Crystal & Space group & System & Functional & Result \\
\hline
Ta$_{5}$Cu & No. 65 & - & DFT-HSE06 & DOS within ~0.2 eV of E$_{F}$ 0.496 states/eV per atom; Voigt–Reuss–Hill shear modulus 66.05 GPa; Young's modulus (Voigt–Reuss–Hill average) 178.3 GPa; ν$_{VRH}$ 0.350; isotropic aggregate V$_{P}$ 4.282 km s⁻¹; polycrystalline shear wave velocity 2.058 km s⁻¹ \\
NbSnS$_{2}$Se$_{2}$ & No. 164 & - & optB88-vdW & DOS within ~0.2 eV of E$_{F}$ 0.389 states/eV per atom \\
KAu$_{2}$P$_{2}$ & No. 139 & in the KRh$_{2}$P$_{2}$ lattice & r²SCAN+SOC & DOS within ~0.2 eV of E$_{F}$ 0.555 states/eV per atom \\
Hf$_{2}$ZrTiN$_{4}$ & No. 187 & - & AM05 & DOS within ~0.2 eV of E$_{F}$ 0.271 states/eV per atom \\
Mg$_{2}$ZrCu$_{4}$Ge & No. 123 & - & rVV10 & DOS within ~0.2 eV of E$_{F}$ 0.403 states/eV per atom \\
Sr$_{2}$MgAlIn$_{2}$ & No. 8 & uniaxially strained by +0.75% along [010] & r²SCAN+D3(BJ) & DOS within ~0.2 eV of E$_{F}$ 0.378 states/eV per atom; elastic strain energy 0.397 meV per atom; axial stress under uniaxial loading (tensile positive) 0.546 GPa \\
Nb$_{4}$SnC$_{2}$P & No. 187 & in the Nb$_{4}$GaC$_{2}$P lattice & SCAN & DOS within ~0.2 eV of E$_{F}$ 0.403 states/eV per atom \\
Co$_{2}$ZnGe$_{2}$ & No. 164 & - & TM & DOS within ~0.2 eV of E$_{F}$ 0.622 states/eV per atom \\
Ba$_{2}$Zn & No. 38 & in the Ba$_{2}$Au lattice & DFT-r2SCAN & DOS within ~0.2 eV of E$_{F}$ 0.956 states/eV per atom; Fermi-surface average of v$_{F}$ 2.733 10⁵ m/s; isotropically averaged Drude plasma energy 2.250 eV; ρ$_{0λ}$ averaged over transport directions 32.38 10⁻¹⁶ Ω m² \\
WPt$_{2}$Cu & No. 123 & - & DFT-PBEsol & DOS within ~0.2 eV of E$_{F}$ 0.460 states/eV per atom; Fermi-surface average of v$_{F}$ 5.509 10⁵ m/s; Voigt–Reuss–Hill shear modulus 120.3 GPa; Young's modulus (Voigt–Reuss–Hill average) 312.3 GPa; second-order elastic constant C$_{11}$ 462.9 GPa; second-order elastic constant C$_{12}$ 123.7 GPa \\
CuMgAs & P63mc & - & LAK & DOS within ~0.2 eV of E$_{F}$ 0.045 states/eV per atom \\
Hf$_{2}$TiSe$_{6}$ & No. 148 & -3% biaxial strain parallel to (0001) & optB88-vdW & DOS within ~0.2 eV of E$_{F}$ 0.147 states/eV per atom \\